DFT results

When As_Hf in hafnium dioxide (HfO2) (Pca21) is calculated with DD-RSH-CAM (remark: this method missed its lab check), the (+/-) transition level above the valence band is 3.31 eV and the (+/-) transition level below the conduction band is 3.80 eV.